First-principles data

Compound; System; Theory; Remark; Result
RuF₅* → RuF₄* + F* on RuAl(100), Al-terminated, 5.6 CH₃ nm⁻² precoverage; 1.07 nm² cell; RPBE//rev-vdW-DF2; the layer rearranges into a higher form than its reference, and a lower one may exist; "activation barrier from the adsorbed reactant 0.54 eV; reverse activation barrier from the separately adsorbed products 2.03 eV; energy of the transition state less that on the clean surface, both relative to the gas 2.28 eV"
the reaction CH3OH* → CH3* + OH* on Ru(0001) precovered with 2.9 tmm per nm²; 1.02 nm² cell, tmm: trimethylenemethane; rev-vdW-DF2; "this method missed its lab check on clean surfaces' barriers; a lower path, on which other bonds change too, may exist; only an estimate, as no saddle converged"; "activation barrier from the adsorbed reactant 1.86 eV; reverse activation barrier from the separately adsorbed products 2.40 eV; energy of the transition state relative to the gas-phase reactant 1.60 eV"